Computed values

compound & case & method & remark & shortest bond length N-F [Å] & longest bond length N-F [Å] & bond length N-N (to the surface) [Å] & height above the adsorbate-free surface's top heavy atom [Å] \\
\hline
aminated m-HfO$_2$(001) with 3.8 bridging NH$_2$/nm² and 3.8 bridging OH/nm² & N atom (in F2N; bonded to 2 F, and to N of the surface) of reacted NF3 (split into F2N (on N) and F (on Hf)), θ = 0.95 nm⁻² & r2SCAN+rVV10 & the surface is metastable, as it has a lower form; other products may be lower & 1.39 & 1.44 & 1.39 & 2.1 \\